compound; space group; case; method; remark; result
rhombohedral ZrS2; No. 166; small electron polaron; r²SCAN+rVV10; no self-trapped carrier was found; self-trapping energy 0.00 eV
monoclinic SnPt2S6; No. 12; small electron polaron; r²SCAN+rVV10; no self-trapped carrier was found; self-trapping energy 0.00 eV
rhombohedral InAsF6; No. 148; small electron polaron; r2SCAN; -; "self-trapping energy 1.89 eV; energy level below the conduction band minimum 3.83 eV; lattice deformation energy 1.94 eV; hopping activation energy Ea 0.72 eV"
monoclinic NbLi3O4; No. 13; self-trapped hole (STH); r2SCAN; -; "self-trapping energy 0.72 eV; trap level above the valence band edge 2.22 eV; lattice deformation energy 1.50 eV"
Li3SbO4; P2/c; self-trapped electron; r2SCAN; -; "self-trapping energy 0.50 eV; energy level below the conduction band minimum 2.26 eV; lattice deformation energy 1.76 eV; hopping activation energy Ea 0.44 eV"
corundum-type Ga2O3; -; small electron polaron; r2SCAN; no self-trapped carrier was found; self-trapping energy 0.00 eV
Ba2Bi2O7; Imma; self-trapped electron; r2SCAN; no self-trapped carrier was found; self-trapping energy 0.00 eV
monoclinic CdCu2GeSe2S2; No. 5; small electron polaron; r2SCAN; no self-trapped carrier was found; self-trapping energy 0.00 eV